r2SCAN + SOC run on Ta2Te3 in C2/m, r2SCAN structure, axes b < c < a (remark: without dispersion, so weakly bound layers or chains may lie too far apart) finished: constant-mean-free-path ρλ (harmonic mean over the three principal axes) = 61.3 ×10⁻¹⁶ Ω m²
r2SCAN+rVV10 on r2SCAN geometries run on one Al interstitial in hydrogenated amorphous silicon carbide, a-SiC:H, at 42% H, charge +1, Fermi level at mid-gap, mean over cells' lowest sites (remark: not checked against measurements; the glass is a bond-switching model) finished: solution energy relative to bulk Al = 1.51 eV, E_sol vs. isolated Al atom = -2.23 eV
r2SCAN-D4//ωB97X-D3(BJ) run on gas-phase dissociative electron attachment e⁻ + RuCpMe(CO) → RuMe(CO)⁻ + Cp (remark: not checked against measurements; a ground state's spin is unsure) finished: thermodynamic threshold energy at 0 K = 2.47 eV
rev-vdW-DF2//r2SCAN+rVV10 run on amorphous SiO2 with 4.1 OH per nm², reaction O-H* + CoCp2 → O-Co(C5H5)* + CpH (CoCp2 = bis(cyclopentadienyl)cobalt) at a full inhibitor layer of (dimethylamino)trimethylsilane (bound by SiMe3(NMe2) + H* → SiC3H9* + C2H7N; 2.8 per nm²), 1.45 nm² cell (remark: not checked against measurements; a higher saddle may lie on the way; from a constrained structure, not a true saddle; one patch of a glass that a learned potential made; the slab has a lower form) finished: apparent activation energy relative to the separated reactants = 2.55 eV, ΔE‡ (from the adsorbed state) = 3.00 eV, ΔETS = ETS(with inhibitor) − ETS(without inhibitor), best site on each surface = 2.60 eV